First-principles data

With LAK, we obtain for BaPtGaPbGe (space group Aem2) (remark: doubtful: it includes the strain energy of another functional's geometry) a ΔE_f of -0.6 eV atom⁻¹.
Calculations on neutral C at an interstitial site in TiNi2Si2 (titanium nickel silicide) (space group I4/mmm, tetragonal) (25-atom simulation cell) with DFT-PBEsol yield a DOS near E_F (about ±0.4 eV) of 0.590 states/eV per atom.